First-principles data

[DFT (r2SCAN)] Ir2Zn3Sn5 (P21): volume = 20.6 A^3/atom
[DFT (r2SCAN)] hexagonal ScNi2Al2Si (P6/mmm, No. 191): volume = 14.2 A^3/atom
[r2SCAN+rVV10] orthorhombic ZrSbAs (Cmcm, No. 63): volume = 20.9 A^3/atom
[DFT (r2SCAN)] Y3Cu4 (Immm): volume = 20.3 A^3/atom
[DFT (r2SCAN)] AlHf2O3 (Cmcm): volume = 15.1 A^3/atom
[r2SCAN+rVV10] SnMo2O7 (P21/c): volume = 11.7 A^3/atom
[DFT (r2SCAN)] orthorhombic Ir3O5 (Pmma, No. 51): volume = 11.2 A^3/atom
[DFT (PBEsol)] tetragonal LaFeZn2Ga4 (P-4m2, No. 115): volume = 17.7 A^3/atom